With DD-PBE0 on HSE06 geometries, we obtain for a Ti substitutional on Zr next to a vacant O site (Ti<sub>Zr</sub>–Va<sub>O</sub>) in monoclinic zirconium dioxide (charge 0, spin 1, on the O site with 3 Zr at a mean 2.09 Å, about C1 symmetry, nucleus: Zr with 6 O at 2.03 to 2.26 Å, 3.39 Å from the atom with the most spin) (remark: not checked against measurements) a quadrupole coupling eQVzz/h of ⁹¹Zr of -47.1 MHz.

Calculations on gaseous Ta(NtBu)(NH2)2 (name: diamido(tert-butylimido)tantalum) with binary-encounter-Bethe (BEB) theory on G0W0 levels//ωB97X-D3(BJ) (remark: not checked against measurements) yield a total electron-impact ionization cross section at 50 eV of 25.2 Å², a total electron-impact ionization cross section at 70 eV of 26.3 Å², a total electron-impact ionization cross section at 100 eV of 25.4 Å², a total electron-impact ionization cross section at 200 eV of 19.9 Å², a total electron-impact ionization cross section at 500 eV of 11.6 Å² and a total electron-impact ionization cross section at 1000 eV of 7.02 Å².

With r2SCAN meta-GGA, we obtain for a B antisite on the N site next to an O substitutional on N (B<sub>N</sub>–O<sub>N</sub>) in h-boron nitride (at the measured lattice, charge +1) a Bader charge of B (one atom 0.8 Å from the defect's centre) of 1.00 e, a Bader charge of B (one atom 1.3 Å from the defect's centre) of 0.69 e, a Bader charge of B (one atom 1.9 Å from the defect's centre) of 2.24 e, a Bader charge of B (one atom 2.1 Å from the defect's centre) of 1.22 e, a Bader charge of N (mean over 2 atoms 2.2 Å from the defect's centre) of -2.20 e and a Bader charge of B (one atom 2.7 Å from the defect's centre) of 2.25 e.

With r2SCAN meta-GGA, we obtain for an H on metal at an O vacancy holding one H (charge +1) in amorphous In-Zn oxide (In:Zn = 1:3) (remark: such values missed their lab check, which had only other elements; a learned potential made the glass; some sites aren't minima in HSE06; some sites include a lasting rearrangement of the glass) a size of the quadrupole coupling C_Q of ²H (mean over 21 sites) of 0.049 MHz, a size of the quadrupole coupling C_Q of ²H (lowest of 21 sites) of 0.028 MHz, a size of the quadrupole coupling C_Q of ²H (highest of 21 sites) of 0.090 MHz, a scatter (1σ) of the size of the quadrupole coupling C_Q of ²H (over 21 sites) of 0.015 MHz, a size of the quadrupole coupling C_Q of ²H (mean over the 7 sites where it's bonded to 1 In and 1 Zn) of 0.058 MHz and a size of the quadrupole coupling C_Q of ²H (mean over the 3 sites where it's bonded to 1 In and 2 Zn) of 0.043 MHz.

Calculations on oxygen vacancy near the HfO<sub>2</sub>/Ge(001) interface (3.5 Å into the amorphous HfO2 from interface 2, the lower (001) face of Ge against HfO2, at a site bonded to 3 Hf, Fermi level at the VBM of Ge, against O2 molecules) with HSE06 hybrid DFT (remark: one site in one model; a lower structure may be missing; not checked against measurements) yield a formation energy (charge +2) of 2.22 eV.

With r2SCAN with HSE06 band edges, we obtain for Mn at an interstitial site (Mn<sub>i</sub>) in GaP (gallium phosphide) (remark: a lower state may be missing; such peaks were too low in GaN) an emission peak if radiative (electron capture at charge +2) of 1.03 eV.

Calculations on the surface reaction CH<sub>3</sub>OH_ads → CH<sub>3</sub>O_ads + H_ads on Ru(0001) with 5.9 × 10¹⁴ cm⁻² of preadsorbed C<sub>2</sub>H<sub>5</sub> (1.02 nm² cell) with rev-vdW-DF2 (remark: this method missed its lab check on clean surfaces' barriers) yield an activation barrier from the adsorbed reactant of 0.84 eV, a reverse activation barrier from the separately adsorbed products of 1.14 eV and an energy of the transition state relative to the gas-phase reactant of 0.52 eV.

Calculations on the reaction N-TaCl4* + H → N-TaCl3* + HCl (ligand's removal by a hydrogen atom; following N-H* + TaCl5 → N-TaCl4* + HCl; the grafted Ta is bonded to one N of the surface) on θ-TaN(0001) capped by a complete NH layer in place of the next N plane (0.89 nm² cell) with rev-vdW-DF2//r2SCAN+rVV10 (remark: not checked against measurements; a structure isn't fully relaxed; its electronic state is in doubt; other bonds change too) yield a reaction energy (from the separated reactants to the adsorbed products, before desorption) of -3.13 eV and a desorption energy of the gaseous product of 0.53 eV.